Simulation summary

compound & symmetry & case & method & remark & result \\
\hline
β-Si3N4(0001) with 6.0 NH2 and 6.0 NH per nm² & - & band of the scissor of NH2 bonded to Si (one mode per cell) at the reacting site before the step N-H* + SiH2I2 → N-SiH2I* + HI, 1.5 nm² cell & r2SCAN+rVV10 & such values missed their lab check in r2SCAN+rVV10 & harmonic wavenumber 1528 cm-1; harmonic wavenumber with D in place of H 1146 cm-1 \\
4H-carborundum & - & complex of substitutional Al on the Si site and the H interstitial, 4H polytype, charge 0, Cs symmetry, local vibrational mode: the 3rd highest of 4, mostly of atoms other than the defect's H and Al, in a phonon gap & r2SCAN & its lab check passed, but had no case like this & harmonic wavenumber 721 cm-1 \\
SiO$_{2}$ (amorphous, surface OH: 4.1 nm⁻²) & - & band of the rock of CH3 bonded to Si (mixed with the antisymmetric Si-C stretch of CH3 bonded to Si; the 3rd highest in wavenumber of 3 such; one mode per cell) at the reacting site after the step O-H* + SiMe3Cl → O-SiMe2Cl* + CH4, A$_{cell}$ = 1.5 nm² & rev-vdW-DF2 & such values missed their lab check in r2SCAN+rVV10; one small patch, and a learned potential made the glass; the product may have lower forms & harmonic wavenumber 681 cm-1 \\
elemental silicon-I & - & complex of a substitutional C impurity and a substitutional Ga impurity, charge -1, C3v symmetry, local vibrational mode: the 2nd highest of 2 & PBEsol at r2SCAN's lattice & - & harmonic wavenumber (64-site cell, one k-point) 538 cm-1 \\
monoclinic hafnium(IV) oxide & P2$_{1}$/c & complex of the H interstitial and an O self-interstitial, charge +1, at a 3-fold site of O, C1 symmetry, local vibrational mode: the 2nd highest of 4, a bend or wag of H across its bond to O & PBEsol at r2SCAN's lattice & - & harmonic wavenumber 892 cm-1 \\
gaseous PtBr3⁺ & - & singlet, cation of: platinum tribromide & ωB97X-D3(BJ) & - & harmonic wavenumber (mode 1 of 6 in ascending order) 32 cm-1; harmonic wavenumber (mode 2 of 6 in ascending order) 52 cm-1; harmonic wavenumber (mode 3 of 6 in ascending order) 52 cm-1; harmonic wavenumber (mode 4 of 6 in ascending order) 291 cm-1; harmonic wavenumber (mode 5 of 6 in ascending order) 310 cm-1; harmonic wavenumber (mode 6 of 6 in ascending order) 311 cm-1 \\
clean GaN(0001)-2×2 with Ga adatoms & - & band of the bend of GaH bonded to three N (mixed with the wag of H bonded to two Ga; 2 modes per cell) at the reacting site after the step H2(g) → H* + H* (at an adatom and the nearest rest atom (bare Ga and bare Ga)), 1.0 nm² cell & PBEsol & the product may have lower forms; less sure, as it couples to atoms that were held & harmonic wavenumber (intensity-weighted mean) 545 cm-1 \\
(0001)-oriented α-Al$_{2}$O$_{3}$ with a hydroxylated surface (15.3 bridging OH sites/nm²) & - & band of the O-H stretch of OH bonded to two Al (the lower in wavenumber of 2 such; 2 modes per cell) at the reacting site before the step O-H* + Hf(OMe)4 → O-Hf(OMe)3* + MeOH, A$_{cell}$ = 1.4 nm² & rev-vdW-DF2 & such values missed their lab check in r2SCAN+rVV10 & harmonic wavenumber (intensity-weighted mean) 3672 cm-1 \\
clean Ru(0001) surface & - & band of the C-H stretch of CH3 bonded to N (the lower in wavenumber of 2 such; 2 modes per cell) at the reacting site before the step NMe2* + H* → HNMe2 (earlier: HNMe2 dissociates at a bond to H), A$_{cell}$ = 1.0 nm² & r2SCAN+rVV10 & such values missed their lab check in r2SCAN+rVV10 & harmonic wavenumber (intensity-weighted mean) 2795 cm-1; anharmonic wavenumber (Morse estimate) 2643 cm-1; harmonic wavenumber with D in place of H 2033 cm-1 \\
dimerized Ge(100)-(2×1) slab with one Ge–OH and one Ge–H bond per dimer (all Ge–OH on the same side of the row) & - & band of the bend of OH bonded to Ge (the lower in wavenumber of 2 such; one mode per cell) at the reacting site after the step O-H* + SiMe3(NMe2) → O-SiMe3* + HNMe2, A$_{cell}$ = 1.3 nm² & rev-vdW-DF2 & the product may have lower forms & harmonic wavenumber 877 cm-1 \\
gaseous WO3⁻ & - & doublet, anion of: tungsten trioxide & ωB97X-D3(BJ) & - & harmonic wavenumber (mode 1 of 6 in ascending order) 146 cm-1; harmonic wavenumber (mode 2 of 6 in ascending order) 305 cm-1; harmonic wavenumber (mode 3 of 6 in ascending order) 307 cm-1; harmonic wavenumber (mode 4 of 6 in ascending order) 919 cm-1; harmonic wavenumber (mode 5 of 6 in ascending order) 919 cm-1; harmonic wavenumber (mode 6 of 6 in ascending order) 992 cm-1 \\
monoclinic HfZrO$_{4}$ (hafnium zirconate) & Pc & complex of substitutional Sc on the Hf site and the H interstitial, polar orthorhombic phase, Hf and Zr in alternate (001) planes, charge +1, C1 symmetry, local vibrational mode: the highest of 3, mainly a stretch of O-H & r2SCAN & - & harmonic wavenumber 3506 cm-1; harmonic wavenumber (D in place of the defect's H) 2550 cm-1; harmonic wavenumber (¹⁸O in place of ¹⁶O at an O 0.98 Å from the defect's H) 3495 cm-1 \\